Simulation summary

Calculations on PbSn2Se3 (space group Immm) (+2.25% biaxial strain in the (001) plane, other dimensions held) with optPBE-vdW yield an energy relative to the unstrained cell of 8.926 meV/atom and a mean in-plane stress, positive in tension of 2.153 GPa.